Within DFT-PBE, monoclinic AlLuTa2O8 in P2 is found to have a direction-averaged hole mass m_h (harmonic mean) of 1.905 m₀.